Calculated properties

[DFT (r2SCAN)] Mn2ZnC (R-3m), (11-20) surface, 5.6 Å film: net moment = 1.52 μB/atom
[DFT (r2SCAN)] AuPd₆Fe₂ (Fmmm), neutral palladium on the iron site (Pd(Fe)), 27-atom supercell: density of states within about 0.4 eV of the Fermi level = 0.681 states/eV per atom, spin polarisation near the Fermi level = -47.91 %, largest spin moment on one atom = 3.559 μB
[DFT (r2SCAN)] In₂Pt₃ (P6₃/mmc), indium-site lead (Pb(In)) (site 2 of 3), substitution level 1/16: density of states within about 0.4 eV of the Fermi level = 0.216 states/eV per atom
[DFT (r2SCAN)] ordered InSe₀.₅S₀.₅, neutral selenium vacancy (V(Se)) in a sheet, 32-atom supercell (remark: doubtful): electron affinity = 4.52 eV